{"compound": "cyclo[CH(O)CH2CH2CHCHCH]* → chd* + O* on Ru(10-11)", "system": "chd: 1,3-cyclohexadiene", "method": "harmonic transition-state theory on r2SCAN+rVV10//rev-vdW-DF2", "remark": "the same calculation in rev-vdW-DF2 missed its lab check on barriers", "log10 of the forward rate constant in s⁻¹ at 200 °C": 8.1, "log10 of the forward rate constant in s⁻¹ at 300 °C": 9.1, "log10 of the forward rate constant in s⁻¹ at 400 °C": 9.9, "log₁₀(k_−1/s⁻¹), reverse step, per site with θ = 1 for each reacting adsorbate, T = 300 °C": -1.2}